Calculated properties

HSE06-D3(BJ)//r²SCAN+rVV10 run on hydroxylated (0001) surface of α-quartz SiO2 with 9.7 geminal Si-OH groups per nm², etch step (*O)Si(OH)3 + H2O(g) → *OH + Si(OH)4(g) (H2O breaking the last Si-O back bond; once the site has reacted with 1 H2O), 1.44 nm² surface cell (remark: r2SCAN+rVV10 missed its lab check on barriers; a better way to the gas may need less; a higher saddle may lie on the way) finished: overall activation barrier including desorption (largest uphill energy difference from any state to a later one) = 1.76 eV
r²SCAN+rVV10 run on hydroxylated monoclinic HfO2(-111), with 2.3 terminal OH and 2.3 bridging OH per nm², reaction O-H* + Hf(NMe2)4 → O-Hf(NMe2)3* + HNMe2 (first ligand exchange), 1.31 nm² cell (remark: this method missed its lab check on barriers; includes a rearrangement after desorption) finished: overall barrier height, largest energy difference between any state and a later, higher one, counting desorption = 0.04 eV
BEEF-vdW on rescaled rev-vdW-DF2 geometries run on inward diffusion of H at the Rh(110) surface, 1.6 H atoms/nm², from its most stable site on the surface to that up to 2.15 Å deep finished: overall barrier height excluding zero-point energy = 0.67 eV
RPBE on rescaled rev-vdW-DF2 geometries run on inward C diffusion at Ir(100), C areal density 1.7 nm⁻², initial state: most stable surface site, final state: most stable subsurface site no deeper than 2.15 Å (remark: the real surface reconstructs, unlike this one) finished: overall barrier height excluding zero-point energy = 2.56 eV
r²SCAN+rVV10 run on Mo(110) with 0.9×10¹⁴ F/cm² on its terrace, etch step *MoOF + *F → MoOF2(g) (the Mo is an adatom, and takes F from the terrace), 1.12 nm² surface cell (remark: not checked against measurements; the open-shell product is less sure) finished: maximum energy climb along the path through desorption, from any state to a later one = 5.12 eV
HSE06-D3(BJ)//r²SCAN+rVV10 with a ωB97M-V cluster correction run on silicon (100)-(2×1) with a single chlorine on each dimer atom, etch step (*Si)2(*SiCl)Si• + F2(g) → (*Si)2(*SiCl)SiF + F(g) (the dangling bond taking F from F2), 1.18 nm² surface cell (remark: r2SCAN+rVV10 missed its lab check on barriers; its electronic state is in doubt; no saddle was found; other bonds change too; semilocal DFT tends to lower or remove radicals' barriers) finished: maximum energy climb along the path through desorption, from any state to a later one = 3.41 eV